Computed values

AlCo4Ge3Ta4 in P-43m, double counting: fixed, bands: r2scan, kelvin: 600, wavelength: 5000; r2SCAN+DMFT at 600 K with a fixed double counting, paramagnetic, from the conductivity under 0.5 eV; ħω_p (DMFT, σ(ω) integrated from 0 to 0.5 eV): 2.56 eV
LiNi12O13 in R-3, u: 7.0, double counting: following, bands: r2scan, kelvin: 600, wavelength: 5000; r2SCAN+DMFT at 600 K with U = 7 eV and no U on the anions, paramagnetic, from the conductivity under 0.5 eV; ħω_p (DMFT, σ(ω) integrated from 0 to 0.5 eV): 1.57 eV
half-Heusler AuMnSn, double counting: following, bands: r2scan, kelvin: 600, wavelength: 5000; r2SCAN+DMFT at 600 K, paramagnetic, from the conductivity under 0.5 eV; ħω_p (DMFT, σ(ω) integrated from 0 to 0.5 eV): 5.30 eV
CoFeSi2 in P21, double counting: fixed, bands: r2scan, kelvin: 600, wavelength: 5000; r2SCAN+DMFT at 600 K with a fixed double counting, paramagnetic, from the conductivity under 0.5 eV; ħω_p (DMFT, σ(ω) integrated from 0 to 0.5 eV): 2.39 eV
Ge3Mn5N14Zn6 in R3, double counting: fixed, bands: r2scan, kelvin: 600, wavelength: 5000; r2SCAN+DMFT at 600 K with no U on the anions and a fixed double counting, paramagnetic, from the conductivity under 0.5 eV; ħω_p (DMFT, σ(ω) integrated from 0 to 0.5 eV): 2.45 eV
Fe3Mn5Si16 in P4/mmm, double counting: fixed, bands: r2scan, kelvin: 600, wavelength: 5000; r2SCAN+DMFT at 600 K with a fixed double counting, paramagnetic, from the conductivity under 0.5 eV; ħω_p (DMFT, σ(ω) integrated from 0 to 0.5 eV): 3.00 eV
O8Sr3Ti3 in Pmma; r2SCAN+DMFT at 600 K with no U on the anions, paramagnetic, from the conductivity under 0.5 eV; ħω_p (DMFT, σ(ω) integrated from 0 to 0.5 eV): 1.61 eV
O9Ru2Sr5 in I4/mmm, double counting: following, bands: r2scan, kelvin: 600, wavelength: 633; r2SCAN+DMFT at 600 K with no U on the anions, paramagnetic, from the conductivity under 0.5 eV; ħω_p (DMFT, σ(ω) integrated from 0 to 0.5 eV): 2.68 eV